Simulation summary

## glassy Zn0.46In0.38Hf0.16O1.35
r2SCAN results
remark: a learned potential made the glass
static relative permittivity: 15.986

## glassy B0.6N0.32Si0.08 (mass density 2.116 g cm⁻³)
r²SCAN+rVV10 results
remark: a learned potential made the glass
Cahill-Pohl minimum thermal conductivity at 300 K: 1.6 W/m·K
high-temperature amorphous limit of thermal conductivity (Cahill–Pohl): 2.5 W/m·K
longitudinal elastic wave speed: 9.91 km/s
transverse sound velocity vt: 5.82 km/s

## an amorphous solid of 80.0% TeO2, 5.0% Li2O, 15.0% Nb2O5 by moles
r²SCAN+rVV10 results
remark: a learned potential made the glass
phonon heat capacity Cv(500 K) in the harmonic approximation: 0.475 kJ/(kg K)
phonon heat capacity Cv(600 K) in the harmonic approximation: 0.491 kJ/(kg K)

## glassy Ga0.6Sn0.4O1.7
r²SCAN+rVV10 results
remark: a learned potential made the glass
high-frequency dielectric constant ε∞: 3.95
static relative permittivity: 13.6

## glassy O0.625Al0.25Si0.125, Y substitutional on Al
HSE06 results
remark: this method failed its lab check; a learned potential made the glass; HSE06 spreads holes too much in silica
standard deviation of the (+1/0) charge transition level above the VBM across sites: 0.33 eV

## glassy O0.6Sr0.2Ti0.2, H substitutional on O, mean over sites
HSE06 results
remark: this method missed its lab check; a learned potential made the glass; only 2 of 6 sites gave a value
vertical charge transition level above the VBM, charge +1 to 0: 4.81 eV
EC − Et, vertical transition +1 → 0: 0.07 eV

## glassy O0.625Al0.25Hf0.125, C substitutional on Al, mean over sites
HSE06 results
remark: this method missed its lab check; a learned potential made the glass; only 2 of 6 sites gave a value
vertical charge transition level above the VBM, charge 0 to -1: 6.07 eV
EC − Et, vertical transition 0 → -1: -0.25 eV

## glassy Zr0.53Al0.47O1.765
r²SCAN+rVV10 results
remark: a learned potential made the glass; this method failed its lab check; its conductivities tend to be low
κAF at 100 K: 0.477 W/m·K
κAF at 150 K: 0.712 W/m·K
κAF at 200 K: 0.889 W/m·K
κAF at 250 K: 1.02 W/m·K
κAF at 400 K: 1.23 W/m·K
κAF at 500 K: 1.30 W/m·K